First-principles data

| formula | space group | system | theory | result |
|---|---|---|---|---|
| BaNb2Co2As4 | Pmna | - | r²SCAN | ΔHf -0.62 eV per atom |
| Nb3MoMn8Sn4 | Pm-3m | (100) surface | r²SCAN | specific surface energy 1.44 J m-2 |